Computed values

| Compound | Symmetry | System | lab value | Theory | Remark | Result |
|---|---|---|---|---|---|---|
| hexagonal La2O3 | P-3m1 | +1% biaxial strain in the (11-20) plane | unstrained La2O3 (P-3m1): density = 6.51 g/cm³ (approximate); unstrained La2O3 (hexagonal, P-3m1): a = 3.945, c = 6.151 Å | PBEsol | - | lattice parameter along the a axis 3.924 angstrom; c-axis length 6.096 angstrom; density ρ 6.721 g cm⁻³; average nearest-neighbor distance ⟨dNN⟩ 2.418 angstrom; minimum distance from O to its nearest neighbors 2.350 angstrom; largest O–ligand distance in the first coordination shell 2.741 angstrom |
| TaMoSSe3 | P3m1, trigonal | - | - | HSE06 | - | density of states within about 0.2 eV of the Fermi energy 0.352 states/eV per atom |
| CoAu7 | Fm-3m | - | - | HSE06 | not the ground state | atomic volume 17 Å³ per atom |
| KNaNpCl6 | Cm, monoclinic | - | - | r2SCAN | doubtful: it includes the strain energy of another functional's geometry | formation energy -2.2 eV per atom |